GaN (gallium nitride), Li in an interstitial position, charge +1, C3v symmetry
functional: RPBE at r²SCAN's lattice
average distance between the defect Li atom and 3 neighboring N atoms: 1.958 Å